* gas-phase dissociative electron attachment e⁻ + TePhCl → TeCl⁻ + Ph: B2GP-PLYP-D3(BJ)//ωB97X-D3(BJ) (remark: not checked against measurements) thermochemical threshold E_th(0 K) 0.51 eV
* boron-assisted abstraction MoF₆* + B* → MoF₅* + BF* on Mo(321) precovered with 16.2 B per nm², supercell area of 1.11 nm²: harmonic transition-state theory on rev-vdW-DF2 (remark: this method missed its lab check on clean surfaces' barriers; the search may have missed a lower arrangement of the layer; may be too fast, as any rise to the separated fragments isn't counted) 200 °C forward rate constant per site at unit coverages, log10(k/s⁻¹) 1.1, 300 °C forward rate constant per site at unit coverages, log10(k/s⁻¹) 3.3, 400 °C forward rate constant per site at unit coverages, log10(k/s⁻¹) 4.8